ErTl (Pm-3m) by r²SCAN -> unscreened plasma energy of free electrons 4.87 eV, lowest plasmon 11.25 eV, plasmonic quality −ε1/ε2 at 633 nm 0.20, sunlight absorbed by an opaque piece 36 %, daylight through a 10 nm film 18 %, mean interband ε2 from 800 to 2500 nm 36
LiIn2Br3 (Pnma) by r²SCAN+rVV10 -> nearest neighbours (Li–Br) 2.50 Å, nearest neighbours (In–Br) 3.16 Å